We ran r²SCAN+rVV10 on BaPbBr4 (Pmc21) and found that its E_f is -1.80 eV per atom. When C2H7As (Cmc21) is calculated with r²SCAN+D4, the volume is 11.2 Å³/atom. We ran r2SCAN meta-GGA on La4LuS4Cl (R-3m) (NM calculation) and found that its shear modulus is 39 GPa and its Young's modulus is 100 GPa. We ran r²SCAN+rVV10, from the elastic constants on CsGeI3 (R3m) and found that its v_L (polycrystal) is 2.37 km s⁻¹, its S-wave velocity V_S of the polycrystalline aggregate is 1.39 km s⁻¹ and its elastic Debye temperature is 131 K. When SrNi3O6 (Cmcm) is calculated with r²SCAN+rVV10, the E_f is -1.55 eV per atom. We ran HSE06 hybrid DFT on CsRbGeF6 (P3m1) and found that its computed band gap is 8.45 eV. When CsBH4S4 (I-4) is calculated with HSE06 hybrid DFT, the computed band gap is 5.33 eV. We ran r2SCAN meta-GGA on EuMg2As2 (P-3m1) and found that its E_f is -1.15 eV per atom. When Li4CrF7 (F-43m) is calculated with PBEsol+DMFT at 600 K, paramagnetic, the maximum root-mean-square z component of the instantaneous local moment in DMFT is 3.02 μB, the largest PM-state long-lived site magnetic moment along one axis calculated with DMFT is 2.9 μB and the PM-phase electronic gap within DMFT is 4.7 eV. When Na2TiTeO6 (R-3) is calculated with r2SCAN meta-GGA, the E_f is -2.11 eV per atom. When H4P2O3Cl2 (P1) is calculated with r²SCAN+D3, the ρ is 1.70 g/cm^3. We ran r2SCAN meta-GGA on Ba2Ni3Si3P6 (R32) and found that its volume is 18.7 Å³/atom.